First-principles data

a free-standing HfO2 slab (parent phase: monoclinic P21/c, orientation: (010), cation layers: 6) (adsorbate density 3 H2O/26 Å² on each face) was studied in r2SCAN+rVV10 (remark: not checked against measurements), where its cation interlayer distance d_1,2, counted from the surface and averaged over the two sides of the slab equals 2.597 Å, its cation interlayer distance d_2,3, counted from the surface and averaged over the two sides of the slab equals 2.593 Å and its cation interlayer distance d_3,4, counted from the surface and averaged over the two sides of the slab equals 2.592 Å. a free-standing ZrO2 slab (parent phase: polar orthorhombic Pca21, orientation: (101), cation layers: 8) (polar axis ∥ c, biaxial strain ε = -3%, uncapped, P+ and P− faces as in the as-cut film) was studied in r2SCAN+rVV10 (remark: not checked against measurements; the film left that phase as it relaxed, and what it became depends on the search), where its distance between cation planes 1 and 2, counting from the positively polarised side equals 1.702 Å, its distance between cation planes 2 and 3, counting from the positively polarised side equals 2.011 Å, its distance between cation planes 3 and 4, counting from the positively polarised side equals 2.016 Å, its distance between cation planes 4 and 5, counting from the positively polarised side equals 1.950 Å, its distance between cation planes 5 and 6, counting from the positively polarised side equals 2.015 Å and its distance between cation planes 6 and 7, counting from the positively polarised side equals 2.012 Å. a free-standing (011) slab of antipolar orthorhombic (Pbca) Hf0.5Zr0.5O2 with 3 cation layers (indexed with a = 10.0 Å, b = 5.2 Å, c = 5.1 Å, alternating Hf/Zr layers, no adsorbates) was studied in r2SCAN+rVV10 (remark: not checked against measurements; the film left that phase as it relaxed, and what it became depends on the search), where its separation of cation layers 1 and 2 (layer 1 at the face with the higher vacuum level) equals 1.476 Å and its separation of cation layers 2 and 3 (layer 1 at the face with the higher vacuum level) equals 1.800 Å.